Simulation summary

## amorphous InGaZnO4 generated with a cooling rate of 3 K/ps, Zn atom (bonded to 4 O; 3.97 Å from the defect) at interstitial H (charge -1; as a hydroxyl; nearest metals Ga at 2.6 Å, Ga at 2.6 Å, Zn at 3.1 Å, Zn at 3.1 Å and Zn at 3.2 Å)
r²SCAN results
remark: not checked against measurements; a learned potential made the glass; metals trap two of the electrons, and in HSE06 such forms are almost never as stable as charge +1; includes a lasting rearrangement of the glass; without the cell's charged background, about 0.2 eV higher per unit of positive charge; with the core hole its sign may differ
Zn 1s binding energy shift in the initial-state approximation, relative to the Zn mean in the pristine film: 0.28 eV
initial-state zinc 1s core-electron binding energy minus that of the same atom without the defect: -0.07 eV